PuFe₂GeC (No. 63) / r²SCAN / field gradient Vzz (C): -1.90 ×10²¹ V/m² / field gradient's asymmetry (C): 0.09
Sr₂Ca₂SbAsO (No. 107) / r²SCAN+rVV10 / field gradient Vzz (O): 1.96 ×10²¹ V/m² / field gradient's asymmetry (O): 0.00 / quadrupole coupling size (O): 1.21 MHz / highest NQR line (O): 0.364 MHz
KSi₂O₃N (No. 182) / r²SCAN / field gradient Vzz (O): 8.73 ×10²¹ V/m² / field gradient's asymmetry (O): 0.36 / quadrupole coupling size (O): 5.40 MHz / highest NQR line (O): 1.58 MHz / field gradient Vzz (N): 3.45 ×10²¹ V/m² / field gradient's asymmetry (N): 0.00
cotunnite-type barium chloride / r²SCAN+rVV10 / field gradient Vzz (Ba): -5.61 ×10²¹ V/m² / field gradient's asymmetry (Ba): 0.84 / quadrupole coupling size (Ba): 32.0 MHz / highest NQR line (Ba): 17.8 MHz
Au₂ZrGa (No. 139) / r²SCAN / field gradient Vzz (Zr): 3.05 ×10²¹ V/m² / field gradient's asymmetry (Zr): 0.00 / quadrupole coupling size (Zr): 13.0 MHz / highest NQR line (Zr): 3.89 MHz / field gradient Vzz (Ga): 9.14 ×10²¹ V/m² / field gradient's asymmetry (Ga): 0.00
Cs3Ta2Ni3S8 (C2) / r²SCAN+rVV10 / field gradient Vzz (Ta): 18.4 ×10²¹ V/m² / field gradient's asymmetry (Ta): 0.85 / quadrupole coupling size (Ta): 1409 MHz / highest NQR line (Ta): 278 MHz
CaAg11Al (C2/m) / r²SCAN / field gradient Vzz (Ca): -0.50 ×10²¹ V/m² / field gradient's asymmetry (Ca): 0.14 / quadrupole coupling size (Ca): 0.493 MHz / highest NQR line (Ca): 0.105 MHz / field gradient Vzz (Al): -1.85 ×10²¹ V/m² / field gradient's asymmetry (Al): 0.23
Pb(HF)₂(AsF₆)₂ (No. 2) / r²SCAN+rVV10 / field gradient Vzz (Pb): -6.30 ×10²¹ V/m² / field gradient's asymmetry (Pb): 0.12 / field gradient Vzz (As): 2.75 ×10²¹ V/m² / field gradient's asymmetry (As): 0.88 / quadrupole coupling size (As): 20.7 MHz / highest NQR line (As): 11.6 MHz
SrEuH₂Br₂ (No. 99) / r²SCAN / field gradient Vzz (Sr): 1.95 ×10²¹ V/m² / field gradient's asymmetry (Sr): 0.00 / quadrupole coupling size (Sr): 14.4 MHz / highest NQR line (Sr): 2.39 MHz / field gradient Vzz (Eu): 5.48 ×10²¹ V/m² / field gradient's asymmetry (Eu): 0.00
YNiGa₂Al₄ (No. 123) / r²SCAN / field gradient Vzz (Ga): -0.26 ×10²¹ V/m² / field gradient's asymmetry (Ga): 0.00 / quadrupole coupling size (Ga): 1.08 MHz / highest NQR line (Ga): 0.540 MHz / field gradient Vzz (Al): 2.08 ×10²¹ V/m² / field gradient's asymmetry (Al): 0.59
KSn(SO₄)F (No. 2) / r²SCAN / field gradient Vzz (S): -1.69 ×10²¹ V/m² / field gradient's asymmetry (S): 0.74 / quadrupole coupling size (S): 2.83 MHz / highest NQR line (S): 1.54 MHz / field gradient Vzz (F): 7.83 ×10²¹ V/m² / field gradient's asymmetry (F): 0.10
Y₅Mg₂Fe₂ (No. 64) / r²SCAN / field gradient Vzz (Mg): -0.99 ×10²¹ V/m² / field gradient's asymmetry (Mg): 0.21 / quadrupole coupling size (Mg): 4.76 MHz / highest NQR line (Mg): 1.42 MHz / field gradient Vzz (Fe): -3.48 ×10²¹ V/m² / field gradient's asymmetry (Fe): 0.24
KAg₂AsO₄ (No. 121) / r²SCAN / field gradient Vzz (As): 0.22 ×10²¹ V/m² / field gradient's asymmetry (As): 0.00 / quadrupole coupling size (As): 1.64 MHz / highest NQR line (As): 0.820 MHz / field gradient Vzz (O): 11.8 ×10²¹ V/m² / field gradient's asymmetry (O): 0.52
Ag₂SnSbS₄ (No. 31) / r²SCAN+rVV10 / field gradient Vzz (Ag): 1.07 ×10²¹ V/m² / field gradient's asymmetry (Ag): 0.42 / field gradient Vzz (Sn): -7.24 ×10²¹ V/m² / field gradient's asymmetry (Sn): 0.21 / field gradient Vzz (Sb): 8.25 ×10²¹ V/m² / field gradient's asymmetry (Sb): 0.75
CaGa2Al2 (P4/nmm) / r²SCAN / field gradient Vzz (Ca): 0.78 ×10²¹ V/m² / field gradient's asymmetry (Ca): 0.00 / quadrupole coupling size (Ca): 0.766 MHz / highest NQR line (Ca): 0.164 MHz
Ni₇GaAs₂ (No. 139) / r²SCAN / field gradient Vzz (Ga): -1.87 ×10²¹ V/m² / field gradient's asymmetry (Ga): 0.00 / quadrupole coupling size (Ga): 7.72 MHz / highest NQR line (Ga): 3.86 MHz / field gradient Vzz (As): -0.60 ×10²¹ V/m² / field gradient's asymmetry (As): 0.00
Ca5Ga2N4 (Cmce) / r²SCAN / field gradient Vzz (Ga): 11.7 ×10²¹ V/m² / field gradient's asymmetry (Ga): 0.36 / quadrupole coupling size (Ga): 48.5 MHz / highest NQR line (Ga): 24.8 MHz
Sr₂Mg₆In₃ (No. 189) / r²SCAN / field gradient Vzz (Sr): -0.43 ×10²¹ V/m² / field gradient's asymmetry (Sr): 0.00 / quadrupole coupling size (Sr): 3.15 MHz / highest NQR line (Sr): 0.525 MHz / field gradient Vzz (In): 4.40 ×10²¹ V/m² / field gradient's asymmetry (In): 0.62
Zr₄IrCu (No. 97) / r²SCAN / field gradient Vzz (Zr): -8.33 ×10²¹ V/m² / field gradient's asymmetry (Zr): 0.66 / quadrupole coupling size (Zr): 35.4 MHz / highest NQR line (Zr): 9.91 MHz / field gradient Vzz (Cu): -1.52 ×10²¹ V/m² / field gradient's asymmetry (Cu): 0.00
ScPd₂Ge₃ (No. 139) / r²SCAN / field gradient Vzz (Sc): 0.96 ×10²¹ V/m² / field gradient's asymmetry (Sc): 0.00 / quadrupole coupling size (Sc): 5.11 MHz / highest NQR line (Sc): 1.10 MHz
BaSr₂Zn₉ (No. 166) / r²SCAN / field gradient Vzz (Ba): 8.68 ×10²¹ V/m² / field gradient's asymmetry (Ba): 0.00 / quadrupole coupling size (Ba): 49.5 MHz / highest NQR line (Ba): 24.8 MHz
C₃H₃F₃NNaO₃S (No. 62) / r²SCAN+rVV10 / field gradient Vzz (Na): 0.95 ×10²¹ V/m² / field gradient's asymmetry (Na): 0.55 / quadrupole coupling size (Na): 2.39 MHz / highest NQR line (Na): 1.25 MHz / field gradient Vzz (N): -6.96 ×10²¹ V/m² / field gradient's asymmetry (N): 0.06
KLiThSe₃ (No. 63) / r²SCAN+rVV10 / field gradient Vzz (K): 0.187 ×10²¹ V/m² / field gradient's asymmetry (K): 0.53 / quadrupole coupling size (K): 0.272 MHz / highest NQR line (K): 0.142 MHz / field gradient Vzz (Li): -0.045 ×10²¹ V/m² / field gradient's asymmetry (Li): 0.56
Rb₂Hg₃Cl₈ (No. 12) / r²SCAN+rVV10 / field gradient Vzz (Rb): 0.83 ×10²¹ V/m² / field gradient's asymmetry (Rb): 0.44 / quadrupole coupling size (Rb): 2.68 MHz / highest NQR line (Rb): 1.38 MHz
La₂HfFe₉ (No. 166) / r²SCAN / field gradient Vzz (La): -17.9 ×10²¹ V/m² / field gradient's asymmetry (La): 0.00 / quadrupole coupling size (La): 89.0 MHz / highest NQR line (La): 19.1 MHz / field gradient Vzz (Hf): 20.7 ×10²¹ V/m² / field gradient's asymmetry (Hf): 0.00
Rb₆MnTe₄ (No. 186) / r²SCAN+rVV10 / field gradient Vzz (Mn): 0.102 ×10²¹ V/m² / field gradient's asymmetry (Mn): 0.00 / quadrupole coupling size (Mn): 0.812 MHz / highest NQR line (Mn): 0.244 MHz
C9H21P (P-1) / r²SCAN+rVV10 / field gradient Vzz (P): -12.3 ×10²¹ V/m² / field gradient's asymmetry (P): 0.06
NiAsTe (No. 14) / r²SCAN / field gradient Vzz (Ni): 2.01 ×10²¹ V/m² / field gradient's asymmetry (Ni): 0.25 / quadrupole coupling size (Ni): 7.88 MHz / highest NQR line (Ni): 3.98 MHz / field gradient Vzz (As): 17.4 ×10²¹ V/m² / field gradient's asymmetry (As): 0.20
tavorite LiMg(SO₄)F / r²SCAN / field gradient Vzz (Li): -0.115 ×10²¹ V/m² / field gradient's asymmetry (Li): 0.98 / quadrupole coupling size (Li): 0.112 MHz / highest NQR line (Li): 0.064 MHz / field gradient Vzz (S): -0.59 ×10²¹ V/m² / field gradient's asymmetry (S): 0.76
BaSr₂Ag₉ (No. 166) / r²SCAN / field gradient Vzz (Ba): 10.9 ×10²¹ V/m² / field gradient's asymmetry (Ba): 0.00 / quadrupole coupling size (Ba): 62.5 MHz / highest NQR line (Ba): 31.2 MHz
PdSiSb (No. 14) / r²SCAN / field gradient Vzz (Pd): 2.98 ×10²¹ V/m² / field gradient's asymmetry (Pd): 0.90 / quadrupole coupling size (Pd): 47.6 MHz / highest NQR line (Pd): 12.8 MHz / field gradient Vzz (Si): 4.80 ×10²¹ V/m² / field gradient's asymmetry (Si): 0.92
KCdSeF (P63mc) / r²SCAN+rVV10 / field gradient Vzz (K): 2.08 ×10²¹ V/m² / field gradient's asymmetry (K): 0.00 / quadrupole coupling size (K): 3.03 MHz / highest NQR line (K): 1.51 MHz / field gradient Vzz (Cd): 3.71 ×10²¹ V/m² / field gradient's asymmetry (Cd): 0.00